Simulation summary

Task: estimate the DFT (r2SCAN) result for an ordered alloy formed by replacing 1 out of every 16 Si atoms with Sb in silicon (Si) (Fd-3m, cubic) (Si<sub>15</sub>Sb (F-43m), uncharged cell, stretched in the [111] direction with all other strains free to relax).
Answer: volume change at 15% tensile strain 10.5 %, volume change at 16.2% tensile strain 11.6 %, volume change at 17.5% tensile strain 12.9 % and volume change at 20% tensile strain 15.3 %